First-principles data

We ran r²SCAN on InPbO2 (space group R-3m, No. 166) and found that its bulk elastic modulus is 116 GPa.
When ZrZn12Si5O24 (space group P1, No. 1) is calculated with r2SCANh, the calculated band gap is 4.36 eV.
When low-temperature Al11Mn4 is calculated with r²SCAN, the mass density is 4.03 g/cm^3, the E_hull (compound itself excluded from the hull) is 8 meV per atom, the cohesion energy is 3.72 eV atom⁻¹ and the density of states at the Fermi level is 0.30 per eV per atom.
We ran r²SCAN on the Ag5IrSc6 (110) surface (space group Cmmm, No. 65) and found that its work function Φ is 3.28 eV.
When Zn7Ir2Ba3 (space group I4/mmm, No. 139) is calculated with r²SCAN, the mass density is 6.59 g/cm^3, the E_hull (compound itself excluded from the hull) is 47 meV per atom, the cohesion energy is 2.87 eV atom⁻¹ and the density of states at the Fermi level is 0.34 per eV per atom.
We ran HSE06 on Be2ZnS3 (space group Fdd2, No. 43) and found that its E_f is -1.10 eV atom⁻¹.
We ran r2SCAN+rVV10 on BiSmO2Br2 (space group P4mm, No. 99) and found that its mass density is 7.49 g/cm^3 and its E_hull (compound itself excluded from the hull) is 0 meV per atom.
We ran r²SCAN on Gd4Mg3Rh2 (space group P2/m) and found that its volume per atom is 25.2 Å^3/atom.
When HgBiO3 (space group R3, No. 146) is calculated with r2SCAN+rVV10, the calculated band gap is 1.03 eV.
When FeCo2 (space group P4/mmm) is calculated with OFR2, the E_f is -0.06 eV atom⁻¹.
We ran PBEsol on AlCuTi (space group Imma, No. 74) and found that its shear modulus of elasticity is 84 GPa and its modulus of elasticity is 209 GPa.
When Ga2SiTe (space group I-42d) is calculated with optB86b-vdW, the mass density is 4.68 g/cm^3 and the E_hull (compound itself excluded from the hull) is 39 meV per atom.